Calculated properties

Q: What does HSE06 give for SrPdMnGe2 [I-4m2]?
A: The calculated electronic band gap is 0.00 eV.

Q: What does TASK give for the (100) surface of KHBr2 [I4/mcm] (7.3 Å film) (remark: doubtful: the result may have an error that comes from the set-up or the analysis)?
A: The calculated electronic band gap is 7.21 eV.

Task: estimate the HSE06 result for a (010) slab of ordered GeSe0.5Te0.5 [Cm] (8.1 Å film).
Answer: calculated electronic band gap 1.20 eV

Q: What does HSE06+D3(BJ) give for an ultrathin sheet of Ta2AgF12 [P-1] (2 layers)?
A: The calculated electronic band gap is 0.00 eV.

Q: What does PBEsol give for the (001) surface of Au2Al [Pnma] (17.7 Å film)?
A: The calculated electronic band gap is 0.00 eV.
In experiments on bulk Au2Al (phase not stated), the band gap is 0 eV (metallic, no gap).

Q: What does HSEsol give for Pd8Au [I4/mmm]?
A: The calculated electronic band gap is 0.00 eV.

Task: estimate the HSE06 result for TaRhSi [Pnma].
Answer: calculated electronic band gap 0.00 eV

Q: What does r2SCAN give for RbSrSb [P4/nmm]?
A: The calculated electronic band gap is 1.66 eV.